First-principles data

Calculations on the (110) surface of zinc-blende AlP (F-43m) (11.6 Å film) with DFT-PBE yield an electron affinity (EA) of 4.45 eV. Calculations on the (010) surface of InAl2P3 (Imm2) (5.9 Å film) with DFT-PBE yield an electron affinity (EA) of 5.15 eV. Calculations on a (010)-oriented surface of delta-CsPbI$_{3}$ (No. 62) (film 4.8 angstroms in thickness) with DFT (r2SCAN) yield an electron affinity (EA) of 2.72 eV. With DFT-PBE, we obtain for a sheet of BiSbSeTe2 (remark: doubtful) an electron affinity (EA) of 4.49 eV. With r2SCAN+rVV10, we obtain for a 2D form of GeAsSe (No. 52) (layer count 1) an electron affinity (EA) of 3.73 eV. With LAK, we obtain for a 2D form of GeSb$_{2}$Se$_{4}$ (No. 160) (layer count 1) (remark: doubtful) an electron affinity (EA) of 4.36 eV. With DFT-PBEsol, we obtain for a (0001) surface slab of SiO$_{2}$ (around 7 Å in thickness) an electron affinity (EA) of 4.94 eV. With DFT (r2SCAN), we obtain for a (11$\bar{2}$0)-oriented surface of hexagonal La$_{2}$O$_{3}$ (No. 164) (film 7.8 angstroms in thickness) an electron affinity (EA) of 0.93 eV. Experimentally, La2O3 (P-3m1) has an electron affinity of 1.9 eV. With DFT (LDA), we obtain for the (100) surface of rutile-type ZrO2 (P42/mnm) (9.7 Å film) an electron affinity (EA) of 3.93 eV. In experiments on ZrO2 (phase not stated), the electron affinity is 2.4 eV. Calculations on a 2D form of CdCl$_{2}$ with DFT-PBEsol yield an electron affinity (EA) of 3.94 eV. With DFT-PBEsol, we obtain for a (100)-oriented surface of Rb$_{2}$SiBrI$_{5}$ (No. 107) (film 11.8 angstroms in thickness) an electron affinity (EA) of 5.21 eV. Calculations on a (11$\bar{2}$0)-oriented surface of MgZnO$_{2}$ (No. 160) (film 6.4 angstroms in thickness) with AM05 yield an electron affinity (EA) of 3.11 eV. Calculations on a sheet of WMoS2Te2 (Cm) (1 layer) with DFT (LDA) yield an electron affinity (EA) of 4.23 eV. Calculations on a (001)-oriented surface of orthorhombic BaF$_{2}$ (No. 62) (film 8.0 angstroms in thickness) with DFT-PBE yield an electron affinity (EA) of 1.05 eV. With DFT-PBEsol, we obtain for a (11$\bar{2}$0)-oriented surface of wurtzite SnC (5.3-Å-thick slab passivated with hydrogen) an electron affinity (EA) of 2.08 eV. Calculations on the (11-20) surface of wurtzite InSb (P63mc) (4.6 Å film) with HSE03 yield an electron affinity (EA) of 3.50 eV. Experiment gives InSb (phase not stated) an electron affinity of 4.59 eV (77 K). With DFT-PBE, we obtain for a (100)-oriented surface of KLi$_{2}$PS$_{4}$ (No. 121) (film 6.5 angstroms in thickness) an electron affinity (EA) of 2.89 eV. Calculations on a 2D form of Si$_{6}$As$_{5}$P with r2SCAN+D3(BJ) (remark: doubtful) yield an electron affinity (EA) of 3.89 eV. Calculations on the point defect $\mathrm{Ga_{In}}$ in a sheet of BiInSe$_{3}$ (in-plane biaxial strain ε = -0.8%, substitution fraction 1/7) with DFT-PBE (remark: doubtful) yield an electron affinity (EA) of 4.86 eV. With DFT-PBEsol, we obtain for the (010) surface of SnS (Pnma) (6.0 Å film) an electron affinity (EA) of 4.27 eV. As measured, SnS (Pnma) has an electron affinity of 3.65 eV (single crystal, 300 K, XPS and IPES). Calculations on the (11-20) surface of HgZnSe2 (P3m1) (4.1 Å film) with DFT (LDA) yield an electron affinity (EA) of 4.15 eV. With DFT (LDA), we obtain for a (001) film of Ba2SnO4 (about 13 Å thick, with Sr for the outermost Ba) an electron affinity (EA) of 2.03 eV. With PBE+D3(BJ), we obtain for the (0001) surface of InCu3O2 (R-3m) (9.8 Å film) an electron affinity (EA) of 4.34 eV. Calculations on a (010)-oriented surface of monoclinic HfO$_{2}$ (No. 14) (film 10.3 angstroms in thickness) with TPSS yield an electron affinity (EA) of 1.56 eV. Experiment gives HfO2 (phase not stated) an electron affinity of 2.5 eV.